compound & symmetry & system & theory & remark & result \\
\hline
rhombohedral Nb₂Si₂P₅ & R3m, rhombohedral & - & r2SCAN+D4 & the magnetic order is undecided & magnetic moment 0.05 Bohr magnetons per atom \\
WSi2O6 & C2/c & - & Boltzmann equation in r2SCAN+U & - & wave-like tunneling fraction of the lattice thermal conductivity at 300 K from the Boltzmann transport equation with r2SCAN+U 7.00 %; mean relative phonon linewidth at 300 K (BTE, r2SCAN+U) 1.70 % \\
Cs6Rb3AuO & Cmcm & no spin & r2SCAN meta-GGA & - & volume 75.6 A^3/atom \\
ZrNH & F-43m & - & HSE06 hybrid DFT & - & valence band complexity factor Nv*K* from HSE06 12.8; HSE06 hole effective mass along the lightest direction 0.88 mₑ; largest eigenvalue of the HSE06 hole effective mass tensor 0.88 mₑ; assured hole Fermi surface complexity factor (HSE06) 12.8; assured valence-band density of states effective mass at the HSE06 level 4.83 mₑ \\